Calculations on Cu diffusing along the (11-22)[1-100] STGB of hcp Ru with GGA-PBEsol (remark: the same calculation in r2SCAN missed its lab check) yield an activation energy for migration of the Cu–vacancy pair on Ru sites along [1-100] of 1.93 eV and an activation energy for migration of the Cu–vacancy pair on Ru sites along [11-2-3] of 1.35 eV.